formula, space group, case, method, result
In3Sb2As, I4/mmm, "+1.6% uniaxial strain along [110], other dimensions held", r2SCAN, mean distance to the nearest neighbour 2.903 Å; shortest distance from In to its first shell of neighbours 2.816 Å; longest distance from In to its first shell of neighbours 3.131 Å
Mg2Zn5Se2Te5, R3m, lattice parameters set to Mg2Cd5Se2Te5 values, r2SCAN, mean distance to the nearest neighbour 2.731 Å; mean distance from the Zn site to its 4 nearest neighbours 2.759 Å
La2TiN2Te2, I4/mmm, on the lattice of La2TiN2Se2, r2SCAN, mean distance to the nearest neighbour 2.443 Å; mean distance from the Te site to its first shell of neighbours 2.826 Å
Hf2Zr6ON, Fm-3m, "uniaxial ε_[110] = +1%, ε⊥ = 0", r2SCAN, mean distance to the nearest neighbour 2.455 Å; shortest distance from N to its first shell of neighbours 2.257 Å; longest distance from N to its first shell of neighbours 2.268 Å